Task: estimate the r2SCAN + SOC result for free holes in CdMg₅O₆ [C2/m].
Answer: S (900 K, doping 1e+18 cm⁻³) 746 uV/K, S (900 K, doping 1e+19 cm⁻³) 548 uV/K, S (900 K, doping 1e+20 cm⁻³) 353 uV/K and S (900 K, doping 1e+21 cm⁻³) 180 uV/K

Task: estimate the r2SCAN+rVV10 result for Sr3Al2P4 [Pnnm] (at 300 K).
Answer: median phonon MFP for thermal transport 44 nm, median vg of heat-carrying phonons 2.7 km/s and median relaxation time of heat-carrying phonons 14 ps

Task: estimate the HSE06 result for CaNi2(AsO4)2 [R-3].
Answer: ion-clamped dielectric constant 3.48, optical refractive index 1.87, optical birefringence 0.044, below-gap reflectance 0.091 and electronic polarizability 16.2 Å³ per formula unit

Task: estimate the r2SCAN result for Tm2OS2 [P21/c].
Answer: highest polar longitudinal optical phonon frequency 513 cm^-1

Q: What does r2SCAN+U give for Ca₃Mg₂FeC₆O₁₈ [P1̄] (at 600 K)?
A: The frequency below which phonons contribute 50% of κL is 74 cm^-1 and the frequency below which phonons contribute 90% of κL is 198 cm^-1.

Q: What does HSE06 + SOC give for conduction-band electrons in emplectite (CuBiS₂)?
A: The S (600 K, doping 1e+18 cm⁻³) is -687 uV/K, the S (600 K, doping 1e+19 cm⁻³) is -490 uV/K, the S (600 K, doping 1e+20 cm⁻³) is -301 uV/K and the S (600 K, doping 1e+21 cm⁻³) is -138 uV/K.

Q: What does r2SCAN give for AlGaZnO₄ [Imma] (remark: without LO-TO splitting)?
A: The highest-frequency Γ mode without LO–TO splitting is 742 cm^-1.

Task: estimate the r2SCAN result for MgSbAsO₆ [P3̄1c] (at 600 K).
Answer: frequency below which phonons contribute 50% of κL 96 cm^-1 and frequency below which phonons contribute 90% of κL 283 cm^-1

Q: What does PBEsol give for Pt₂Pd₃Fe [Cmmm]?
A: The λep (minority spin) is 0.33 and the electron–phonon transport coupling constant λtr for minority-spin carriers is 0.36.

Task: estimate the r2SCAN + SOC result for conduction-band electrons in RhLaTeO₆ [P3̄1c].
Answer: S (300 K, doping 1e+18 cm⁻³) -750 uV/K, S (300 K, doping 1e+19 cm⁻³) -552 uV/K, S (300 K, doping 1e+20 cm⁻³) -353 uV/K and S (300 K, doping 1e+21 cm⁻³) -153 uV/K

Task: estimate the r2SCAN + SOC result for holes in MgAl10O16 [R3m] (remark: The holes are so heavy that they may hop rather than move in bands, which the calculation assumes).
Answer: S (900 K, doping 1e+18 cm⁻³) 813 uV/K, S (900 K, doping 1e+19 cm⁻³) 614 uV/K, S (900 K, doping 1e+20 cm⁻³) 416 uV/K and S (900 K, doping 1e+21 cm⁻³) 216 uV/K

Task: estimate the r2SCAN result for ZnNa₂GeO₄ [Pc] (remark: signs depend on the cell's orientation).
Answer: clamped-ion electro-optic coefficient r11 0.33 pm/V, clamped-ion electro-optic coefficient r31 -0.08 pm/V, clamped-ion electro-optic coefficient r53 -0.08 pm/V, clamped-ion electro-optic coefficient r62 0.06 pm/V, clamped-ion electro-optic coefficient r13 -0.12 pm/V and clamped-ion electro-optic coefficient r42 0.15 pm/V